First-principles data

Compound & Space group & Theory & Remark & one-third of the trace of the high-frequency dielectric tensor & Zero-frequency electronic refractive index (directional average) \\
\hline
K2MgO2 & Immm & PBEsol & doubtful & 3.519 & 1.876 \\
GaB3N3As & Pmm2 & PBE+D3(BJ) & doubtful & 6.922 & 2.631 \\